We ran r2SCAN meta-GGA on Na2InBS4 in I-4 and found that its formation energy is -0.95 eV per atom. We ran DFT-LDA on Ti2WS2Se4 in P3m1 (remark: doubtful: it includes the strain energy of another functional's geometry) and found that its formation energy is -0.96 eV per atom. When Au2In2Sn in P-3m1 is calculated with MS2 (remark: doubtful: it includes the strain energy of another functional's geometry), the formation energy is -0.16 eV per atom. When CrCo8 in I4/mmm is calculated with DFT (PBEsol) (remark: doubtful), the formation energy is 0.03 eV per atom. When InHfZr4N4 in Cm is calculated with BEEF-vdW (remark: doubtful: it includes the strain energy of another functional's geometry), the formation energy is -0.80 eV per atom. We ran HSE06 hybrid DFT on CaPbTeO6 in P312 and found that its formation energy is -1.53 eV per atom. When TaMnPd6 in P4/mmm is calculated with MACE-MPA-0 (machine-learned potential), the formation energy is -0.42 eV per atom. When In4AlP4Sb in Imm2 is calculated with r2SCAN meta-GGA, the formation energy is -0.37 eV per atom. We ran OFR2 on MgPd2Ag in Fm-3m and found that its formation energy is -0.40 eV per atom. When Sc3N in R-3c is calculated with DFT (PBEsol), the formation energy is -0.95 eV per atom. When TaCrIr6 in P4/mmm is calculated with revTPSS (remark: doubtful: it includes the strain energy of another functional's geometry), the formation energy is -0.41 eV per atom. We ran MACE-MPA-0 (machine-learned potential) on VW2S6 in Cm (remark: doubtful: it includes the strain energy of another functional's geometry) and found that its formation energy is -0.82 eV per atom. When MnCu4S5 in I-4 is calculated with DFT-LDA (remark: doubtful: it includes the strain energy of another functional's geometry), the formation energy is -0.31 eV per atom. When RbHg2ScTe4 in I222 is calculated with HSE06 hybrid DFT, the formation energy is -0.75 eV per atom. When InNi5 in P-62m is calculated with DFT (PBEsol), the formation energy is -0.02 eV per atom. When Ba4Zn3Al in Pmm2 is calculated with WC (remark: doubtful: it includes the strain energy of another functional's geometry), the formation energy is -0.12 eV per atom.